α-gallium nitride, pair made of substitutional manganese on the gallium site and substitutional tin on the gallium site (MnGa–SnGa), charge +1, spin 2, about C1 symmetry, nucleus: Ga with 4 N at 1.94 to 1.96 Å, 3.16 Å from the atom with the most spin by DD-PBE0 on HSE06 geometries -> quadrupole coupling eQVzz/h of ⁶⁹Ga 6.01 MHz, net spin on the atom (in its Voronoi cell) 0.010 electrons
beta-Ga2O3 (space group C2/m), Al on Ga's site next to Ti on Ga's site, charge 0, spin 1/2, on the Ga site with 6 O at a mean 2.00 Å and the Ga site with 6 O at a mean 2.00 Å, about C1 symmetry, nucleus: Ga with 4 O at 1.83 to 1.87 Å, 3.29 Å from the atom with the most spin by DD-PBE0 on HSE06 geometries (remark: the sign means little, as η is near 1) -> quadrupole coupling eQVzz/h of ⁶⁹Ga 15.6 MHz